Calculated properties

InSH (Pm), +2% uniaxial strain along [001] | HSE06+D3 | theoretical minimum direct band gap: 2.487 eV | harmonic mean of the directional hole effective masses: 2.664 m_0 | E(ε) − E(0): 1.477 meV per atom | stress along the uniaxial loading direction (positive for tension): 1.085 GPa